Computed values

- wurtzite gallium(III) nitride, calcium–cadmium complex (Ca_Ga–Cd_Ga), charge +1, spin 3/2, about C1 symmetry, nucleus: Ga with 4 N at 1.91 to 1.94 Å, 5.45 Å from the atom with the most spin: HSE (remark: a state with opposed spins is lower; the ground state is unsure; the isotropic part lacks core polarization) isotropic ⁶⁹Ga hyperfine coupling a -31.7 MHz, axial ⁶⁹Ga hyperfine coupling b (A∥ = a + 2b) -0.39 MHz
- β-Ga2O3 (C2/m), Tc on Ga's site, charge +3, spin 1/2, on the Ga site with 4 O at a mean 1.84 Å, about Cs symmetry, nucleus: Ga with 6 O at 1.87 to 2.18 Å, 3.35 Å from the atom with the most spin: PBEsol on HSE06 geometries (remark: the isotropic part lacks core polarization) isotropic ⁶⁹Ga hyperfine coupling a 15.7 MHz, axial ⁶⁹Ga hyperfine coupling b (A∥ = a + 2b) 1.53 MHz
- zinc-blende gallium(III) arsenide (#216), beryllium–vacancy complex (Be_Ga–V_As), charge -1, spin 1/2, about Cs symmetry, nucleus: Ga with 4 As at 2.45 to 2.46 Å, 4.13 Å from the atom with the most spin, mean of 2 alike: HSE (remark: this charge is never the stable one; the isotropic part lacks core polarization) isotropic ⁶⁹Ga hyperfine coupling a 150 MHz, axial ⁶⁹Ga hyperfine coupling b (A∥ = a + 2b) 6.06 MHz